Formula; System; Theory; Effective coordination number of V; Mean bond length of V [Å]; Effective coordination number of O; Mean bond length of O [Å]
antipolar orthorhombic (Pbca) Hf0.5Zr0.5O2 co-doped with 9.38 cat.% Ga and 9.38 cat.% V; stress-free, one quasi-random Hf13Zr13Ga3V3O64 cell; r2SCAN+rVV10; 4.4; 1.844; 3.2; 2.081